DFT results

| Formula | System | Functional | Remark | Decadic logarithm of the uptake rate ratio r(Ru(0001))/r(Si3N4) at 150 °C | Decadic logarithm of the uptake rate ratio r(Ru(0001))/r(Si3N4) at 250 °C |
|---|---|---|---|---|---|
| clean Ru(0001) vs. a-Si3N4 bearing 4.3 NH2/nm² and 4.3 NH/nm² | initial uptake of tricarbonyl(2,3-dimethylbutadiene)ruthenium after the inhibitor butanal (100 Pa; a full layer wherever it stays), precursor at 10 Pa | transition-state theory on optB88-vdW//r2SCAN+rVV10 (no better than guessing on published processes) | r2SCAN+rVV10 missed its lab check on sticking probabilities; first steps on ideal surfaces, not a film's selectivity; one patch of a glass that a learned potential made; the slab has a lower form; this approach missed its lab check on selectivity; uptake on Ru(0001) may be too high | 0.4 | -0.2 |